Calculated properties

r2SCAN+rVV10 predicts that a shorted capacitor of polar (Pca21) Hf0.5Zr0.5O2 (001) between O-ended RuO2(100) electrodes (8 cation planes thick, ordered alloy, rutile RuO2 strained to fit the film, abrupt single-domain model, polarization counted from cubic fluorite, with 1/2 O removed and 1/2 N added for each outermost cation at its top interface, polarized toward the top interface, at the interface that the polarization points away from) (remark: not checked against measurements; an electrode reconstructed; the film became distorted at an interface; the film reconstructed here) has an interfacial Hf–Ru contact density (Hf in the film, Ru in the electrode) of 6.3 per nm², a shortest distance from a film hafnium atom to an electrode ruthenium atom of 3.05 Å and an avg. contact length, film Hf to electrode Ru of 3.20 Å.